DFT results

Calculations on Ac$_{2}$SnCl$_{2}$ (P-3m1) with r2SCAN+rVV10 yield a zz component of the Ac electric-field-gradient tensor in its principal axis system of 2.13 ×10²¹ V/m², an electric field gradient asymmetry η at the actinium nucleus of 0.00, a zz component of the Sn electric-field-gradient tensor in its principal axis system of -0.038 ×10²¹ V/m², an electric field gradient asymmetry η at the tin nucleus of 0.00, a zz component of the Cl electric-field-gradient tensor in its principal axis system of -0.107 ×10²¹ V/m² and an electric field gradient asymmetry η at the chlorine nucleus of 0.00.
With r2SCAN, we obtain for MnFeAl2 (P4/mmm) a dip position in the reflection spectrum of 440 nm and a reflectivity at the bottom of the spectral dip of 46 %.
Calculations on Y$_{3}$Ga$_{2}$Al (Pnma) with r2SCAN yield an Y 4d PDOS per atom integrated over occupied states of 2.0, an E$_{F}$-referenced center of mass of the occupied Y 4d partial DOS of -1.47 eV, a Ga 4s PDOS per atom integrated over occupied states of 1.1, an E$_{F}$-referenced center of mass of the occupied Ga 4s partial DOS of -6.21 eV, a Ga 4p PDOS per atom integrated over occupied states of 2.5 and an E$_{F}$-referenced center of mass of the occupied Ga 4p partial DOS of -1.72 eV.
With r2SCAN, we obtain for RbK2TlF6 (P21/c) a mean Bader charge on rubidium atoms of 0.91 e, a mean Bader charge on potassium atoms of 0.90 e, a mean Bader charge on thallium atoms of 1.91 e and a mean Bader charge on fluorine atoms of -0.77 e.
With r2SCAN+U, we obtain for Na2Np2O7 (P21/c) a theoretical band gap of 1.82 eV.
With r2SCAN, we obtain for Lu2MnS4 (Fd-3m) a largest sphere-integrated spin magnetisation of 4.28 μ_B.
With r2SCAN, we obtain for Pb$_{2}$Mg(BO$_{3}$)$_{2}$ (C2/m) an energy above the convex hull of 30 meV atom⁻¹, a cohesive energy per atom of 5.56 eV per atom, a density ρ of 7.09 g/cc and a SOC-corrected formation energy of -2.154 eV per atom.
Calculations on Pd$_{3}$Cu$_{3}$B (Fd-3m) with r2SCAN yield a dip position in the reflection spectrum of 640 nm and a reflectivity at the bottom of the spectral dip of 57 %.
With r2SCAN+rVV10, we obtain for Cr$_{4}$SnTe$_{8}$ (R-3m) a density of electronic states at ε$_{F}$ of 0.37 per eV per atom.
With r2SCAN, we obtain for NaCl-type ThGe a dip position in the reflection spectrum of 570 nm and a reflectivity at the bottom of the spectral dip of 40 %.
With r2SCAN, we obtain for SrAu$_{2}$In$_{3}$ (C2/m) an average QTAIM atomic volume of Sr of 19.9 Å³, an average QTAIM atomic volume of Au of 28.6 Å³ and an average QTAIM atomic volume of In of 24.5 Å³.
Calculations on BaLaAgTe$_{3}$ (Cmcm) with r2SCAN+rVV10 yield a modulus of rigidity (G) of 14.7 GPa, a modulus of elasticity of 39.0 GPa, a Poisson ratio of 0.32, a density ρ of 6.22 g/cc, a bulk modulus of elasticity of 36.6 GPa and an elastic anisotropy index Aᵁ of 4.1.